With hybrid DFT (HSE06), we obtain for a Si dangling bond (backed by three Si, a model of the Pb1 centre) with added Br near the interface of SiO2/Si(001) interface (0.7 Å into the Si from interface 2) (remark: one site in one model; the site was built around H, so may be tight; a lower structure may be missing; not checked against measurements) an energy required to remove the Br atom to a free neutral atom at fixed defect charge 0 of 2.82 eV, an E_b vs. free Br atom (E_F = E_V of Si, positive if bound) of 2.82 eV, an E_bind (isolated Br atom reference, E_F = E_V + E_g/2 of Si, > 0 if bound) of 2.82 eV and an E_bind (isolated Br atom reference, E_F = E_CBM(Si), > 0 if bound) of 2.64 eV.